Within r2SCAN, RuNi [No. 166] (+3% biaxial strain in the (0001) plane, other dimensions held) is found to have a density of states within about 0.2 eV of the Fermi level of 1.300 states/eV per atom, a mean Fermi velocity of 3.856 10⁵ m/s, an energy relative to the unstrained cell of 42.00 meV/atom and a mean in-plane stress, positive in tension of 17.27 GPa. Within vdW-DF2, TiTaW2Mo4 [P4/mmm] (+2.25% biaxial strain in the (001) plane, other dimensions held) is found to have a density of states within about 0.2 eV of the Fermi level of 0.677 states/eV per atom, an energy relative to the unstrained cell of 26.60 meV/atom and a mean in-plane stress, positive in tension of 10.24 GPa. Within PBEsol, CuZr [Cm] (+1.2% biaxial strain in the (100) plane) is found to have a density of states within about 0.2 eV of the Fermi level of 0.994 states/eV per atom, an energy relative to the unstrained cell of 1.401 meV/atom and a mean in-plane stress, positive in tension of 1.186 GPa. ScVPt2 [No. 38] (on the lattice of ScTaPt2) was studied in AM05, where its density of states within about 0.2 eV of the Fermi level equals 0.892 states/eV per atom, its mean Fermi velocity equals 2.276 10⁵ m/s, its spin polarisation near the Fermi level equals -8.54 % and its largest spin moment on one atom equals 0.587 μB. VPt2Se6 [No. 164] was studied in LDA, where its density of states within about 0.2 eV of the Fermi level equals 0.399 states/eV per atom, its spin polarisation near the Fermi level equals 68.61 % and its largest spin moment on one atom equals 1.323 μB. ScInAl2As4 [No. 123] was studied in r2SCAN, where its density of states within about 0.2 eV of the Fermi level equals 0.279 states/eV per atom. Within r²SCAN+rVV10, Mn3Co3Ge2 [No. 38] is found to have a density of states within about 0.2 eV of the Fermi level of 0.524 states/eV per atom, a spin polarisation near the Fermi level of -18.66 % and a largest spin moment on one atom of 3.555 μB. Within PBEsol, PdPtGaAl [P4mm] is found to have a density of states within about 0.2 eV of the Fermi level of 0.386 states/eV per atom and a mean Fermi velocity of 8.083 10⁵ m/s. Within r²SCAN+rVV10, ordered PtIn1.5Ga0.5 [No. 115] (+2% uniaxial strain along [100]) is found to have a density of states within about 0.2 eV of the Fermi level of 0.386 states/eV per atom. Within rev-vdW-DF2, PbSiCSn [R3m] is found to have a density of states within about 0.2 eV of the Fermi level of 0.377 states/eV per atom and a mean Fermi velocity of 8.037 10⁵ m/s. Ge2VSbTe5 [No. 156] (-2.25% biaxial strain in the (0001) plane, other dimensions held) was studied in rev-vdW-DF2, where its density of states within about 0.2 eV of the Fermi level equals 0.445 states/eV per atom, its spin polarisation near the Fermi level equals 91.03 %, its largest spin moment on one atom equals 2.085 μB, its energy relative to the unstrained cell equals 10.44 meV/atom and its mean in-plane stress, positive in tension equals -2.749 GPa. HfCr2N3 [No. 139] was studied in WC, where its density of states within about 0.2 eV of the Fermi level equals 0.427 states/eV per atom, its spin polarisation near the Fermi level equals 32.12 % and its largest spin moment on one atom equals 2.446 μB. Within MS2, VTiCN [No. 160] (+2.4% uniaxial strain along [0001]) is found to have a density of states within about 0.2 eV of the Fermi level of 0.411 states/eV per atom and a mean Fermi velocity of 4.270 10⁵ m/s. Ti2HfMoC4 [No. 10] was studied in PBEsol, where its density of states within about 0.2 eV of the Fermi level equals 0.384 states/eV per atom. Within rVV10, PbGeSe3 [No. 156] is found to have a density of states within about 0.2 eV of the Fermi level of 0.436 states/eV per atom, a shear modulus (Hill average) of 8.85 GPa, a Young's modulus (Hill average) of 24.89 GPa, an elastic constant C11 of 68.17 GPa, an elastic constant C12 of 30.17 GPa and an elastic constant C13 of 37.12 GPa. Mo2AlN3 [No. 164] (at 1.5 GPa) was studied in PBE, where its density of states within about 0.2 eV of the Fermi level equals 0.391 states/eV per atom. Within PBE, Zr6CN3 [No. 146] (+2.25% uniaxial strain along [0001]) is found to have a density of states within about 0.2 eV of the Fermi level of 0.633 states/eV per atom, an energy relative to the unstrained cell of 6.496 meV/atom and a uniaxial stress, positive in tension of 6.384 GPa. PbRhAs2 [No. 160] (at 4 GPa) was studied in PBE (remark: doubtful: it relaxed to a cell whose proportions differ from the given one's by over 8%), where its density of states within about 0.2 eV of the Fermi level equals 0.591 states/eV per atom and its mean Fermi velocity equals 5.272 10⁵ m/s. PtTe [No. 166] was studied in rev-vdW-DF2, where its density of states within about 0.2 eV of the Fermi level equals 0.482 states/eV per atom and its mean Fermi velocity equals 7.884 10⁵ m/s. TiWN2 [R-3m] (at 6 GPa) was studied in PBE, where its density of states within about 0.2 eV of the Fermi level equals 0.502 states/eV per atom and its mean Fermi velocity equals 6.235 10⁵ m/s. Cr2HfTiN4 [No. 10] was studied in WC, where its density of states within about 0.2 eV of the Fermi level equals 0.258 states/eV per atom, its spin polarisation near the Fermi level equals -68.57 % and its largest spin moment on one atom equals 2.178 μB. Zr3Al [Pm-3n] was studied in PBEsol, where its density of states within about 0.2 eV of the Fermi level equals 1.134 states/eV per atom, its shear modulus (Hill average) equals 49.72 GPa, its Young's modulus (Hill average) equals 128.9 GPa, its elastic constant C11 equals 189.6 GPa, its elastic constant C12 equals 63.66 GPa and its elastic constant C44 equals 42.43 GPa. Experimentally, Zr3Al (L1_2, Pm-3m) has a Young's modulus of 135 GPa. Within PBE+D3(BJ), hcp cesium is found to have a density of states within about 0.2 eV of the Fermi level of 1.074 states/eV per atom, a mean Fermi velocity of 6.296 10⁵ m/s and an energy relative to the bcc structure of 0.10 meV/atom. PbPd3Te4 [Pmmm] was studied in LDA, where its density of states within about 0.2 eV of the Fermi level equals 0.344 states/eV per atom. CuVOTe [P4/nmm] was studied in PBEsol, where its density of states within about 0.2 eV of the Fermi level equals 0.514 states/eV per atom, its spin polarisation near the Fermi level equals 74.99 % and its largest spin moment on one atom equals 1.997 μB. MgCuZn2 [Fm-3m] was studied in PBE, where its density of states within about 0.2 eV of the Fermi level equals 0.231 states/eV per atom and its mean Fermi velocity equals 12.35 10⁵ m/s. TiWAl4 [No. 22] was studied in PBEsol, where its density of states within about 0.2 eV of the Fermi level equals 1.033 states/eV per atom, its spin polarisation near the Fermi level equals 1.00 % and its largest spin moment on one atom equals 0.120 μB. Within revPBE, PtNiSi2 [No. 31] (+0.8% biaxial strain in the (100) plane) is found to have a density of states within about 0.2 eV of the Fermi level of 0.312 states/eV per atom. IrPt3 [P4/mmm] (+3.6% shear strain between [100] and [001]) was studied in r2SCAN, where its density of states within about 0.2 eV of the Fermi level equals 1.575 states/eV per atom. Within PBEsol+U, copper scandium oxide [No. 123] is found to have a density of states within about 0.2 eV of the Fermi level of 0.267 states/eV per atom and a mean Fermi velocity of 5.290 10⁵ m/s. niobium digermanide [No. 139] (on the lattice of NbSi2) was studied in PBE, where its density of states within about 0.2 eV of the Fermi level equals 0.300 states/eV per atom and its mean Fermi velocity equals 7.082 10⁵ m/s. Y2Zr3Al3 [No. 38] was studied in PBE, where its density of states within about 0.2 eV of the Fermi level equals 0.852 states/eV per atom.